Q: What does DFT (r2SCAN) give for Mn3NiNa4S8 [R-3m, #166]?
A: The calculated total gap width in the non-metallic spin channel is 1.09 eV.

Task: estimate the DFT (r2SCAN) result for Sn3PtMg4 [P4/mmm, #123].
Answer: elastic tensor component C11 73.9 GPa, elastic tensor component C12 57.7 GPa, elastic tensor component C13 45.4 GPa, elastic tensor component C33 77.5 GPa, elastic tensor component C44 10.8 GPa and elastic tensor component C66 16.8 GPa

Task: estimate the r²SCAN shifted to the HSE06 gap result for RuAlSrO6 [P312, #149].
Answer: long-wavelength index of refraction 2.71, ion-clamped dielectric constant 7.37, real part of the complex refractive index at 589 nm 2.09, long-wavelength birefringence 0.429, birefringence value (Δn) at λ = 589 nm 1.125 and photon energy hν at the 1 per micron onset of direct absorption 1.36 eV

Q: What does DFT (r2SCAN) give for PdPtAl2 [Fm-3m]?
A: The reflectivity at 450 nm is 31 %, the reflectivity at 550 nm is 43 %, the reflectivity at 633 nm is 81 % and the reflectivity at 650 nm is 85 %.